DFT results

## Mn2Co3Si in Cmmm, (010) surface, 17.9 Å film
hybrid DFT (HSE06) results
calculated band gap: 0.00 eV

## trigonal Sn2GeSi9 in P3m1, neutral silicon vacancy defect (Vac_Si) (site 3 of 9), 48-atom cell, from the pure elements
DFT (LDA) results
remark: doubtful: it includes the strain energy of another functional's geometry
defect formation enthalpy ΔHf: 1.65 eV